Simulation summary

## Li₄Ba₃Bi₄ [Immm, #71], crystal structure from r²SCAN, cell edges a, b, c in order of increasing length
r2SCAN+SOC + Boltzmann transport with a constant relaxation time results
remark: the same calculation in r2SCAN missed its lab check on Hall coefficients for a constant mean free path; without dispersion, so weakly bound layers or chains may lie too far apart; so anisotropic that a polycrystal's value can lie far from the mean
ordinary weak-field Hall coefficient at 295 K (negative if electron-like) (field along a): 27.6 ×10⁻¹⁰ m³/C
ordinary weak-field Hall coefficient at 295 K (negative if electron-like) (field along b): 134 ×10⁻¹⁰ m³/C
ordinary weak-field Hall coefficient at 295 K (negative if electron-like) (field along c): -5.68 ×10⁻¹⁰ m³/C
ordinary weak-field Hall coefficient at 295 K (negative if electron-like) (averaged over directions): 52.0 ×10⁻¹⁰ m³/C

## HF adsorbed on hydroxylated monoclinic HfO2(001), with 7.6 bridging OH per nm², coverage 0.95 per nm², intact
r2SCAN+rVV10 results
remark: at best metastable, as a reacted form is lower in r2SCAN+rVV10
deformation energy of the surface: 0.47 eV
deformation energy of the adsorbate: 0.19 eV
interaction energy of the deformed adsorbate and surface: -1.45 eV
nonlocal dispersion term of the adsorption energy: -0.12 eV
zero-point energy change on adsorption: 0.07 eV
highest harmonic wavenumber of the adsorbate: 2404 cm-1